DFT-LDA gives an ultrathin sheet of GaInO2 (R3m, rhombohedral) (layer count 1) (remark: doubtful) an ionization potential (IP) of 6.72 eV.
optB88-vdW gives TiPtTe4 (C2/m) a volume per atom of 28.6 Å³ per atom.